Formula & Symmetry & Case & Theory & Remark & Net spin on the atom (in its Voronoi cell) [electrons] \\
\hline
diamond cubic elemental silicon & No. 227 & germanium-silicon pair ($\mathrm{Ge_{Si}}$–$\mathrm{Si_{i}}$), charge +1, spin 1/2, about Cs symmetry, nucleus: Si with 4 Si at 2.35 to 2.46 Å and 1 Ge at 2.43 Å, 2.42 Å from the atom with the most spin & DD-PBE0 on HSE06 geometries & this charge is never the stable one & 0.037 \\